Task: estimate the r2SCAN meta-GGA result for the Σ11 (110)/(-7 -7 12)[1-10] asymmetric tilt grain boundary in bcc W.
Answer: shortest W–W interatomic distance 2.45 angstrom